Simulation summary

LaNi2P2(103) [I4/mmm] (slab: large) was studied in learned potential, on a structure that it relaxed and DFT didn't, where its adsorption energy of C by a learned potential, on a structure that it relaxed and DFT didn't equals 3.64 eV, its adsorption energy of O by a learned potential, on a structure that it relaxed and DFT didn't equals -0.88 eV and its adsorption energy of C less that of O by a learned potential, on a structure that it relaxed and DFT didn't equals 4.516 eV.